* PbSn3O8 (space group Cmmm), (010) surface plane, 10.3 Å film: PBE+D3(BJ) (remark: doubtful: it includes the strain energy of another functional's geometry) surface energy per unit area 1.18 J m⁻²
* TaNbCN (space group P3m1), (11-20) surface plane, 7.5 Å film: MACE-MPA-0 (machine-learned potential) surface energy per unit area 2.39 J m⁻²
* NbAs (space group I41md), (110) surface, 6.1 Å film: PET-MAD-S 1.6+D3(BJ) (machine-learned potential) surface energy per unit area 2.34 J m⁻²
* Al3NP2 (space group P3m1), (11-20) surface plane, 7.2 Å film: PBE+D3(BJ) (remark: doubtful: it includes the strain energy of another functional's geometry) surface energy per unit area 0.81 J m⁻²
* zinc-blende InSb (space group F-43m), (110) surface, 18.8 Å film: DFT-PBE surface energy per unit area 0.36 J m⁻²
* IrCuAl3 (space group P3m1), (11-20) surface plane, 4.2 Å film: DFT-PBE surface energy per unit area 1.49 J m⁻²
* ordered In0.5Al0.5Sb (space group R3m), (11-20) surface plane, 9.1 Å film: PET-MAD-S 1.6 (machine-learned potential) surface energy per unit area 0.53 J m⁻²
* Ni3In2Bi2 (space group C2/m), (001) surface plane, 10.4 Å film: DFT-PBE surface energy per unit area 0.69 J m⁻²
* Tl2CO (space group P3m1), (11-20) surface plane, 3.8 Å film: MACE-MPA-0 (machine-learned potential) surface energy per unit area 0.46 J m⁻²
* Mg2AsI (space group R3m), (11-20) surface, 4.5 Å film: PBE+D3 (remark: doubtful: it includes the strain energy of another functional's geometry) surface energy per unit area 0.40 J m⁻²
* ordered GaP0.6As0.4 (space group R3m), (11-20) surface plane, 7.9 Å film: DFT (LDA) (remark: doubtful: it includes the strain energy of another functional's geometry) surface energy per unit area 0.87 J m⁻²
* theta-Al2O3 (space group C2/m), (100) surface plane, 17.2 Å film: DFT-PBE (remark: doubtful: it includes the strain energy of another functional's geometry) surface energy per unit area 0.59 J m⁻² [experiment: Al2O3 (phase not stated): mean surface energy = 0.905 J/m² (polycrystal)]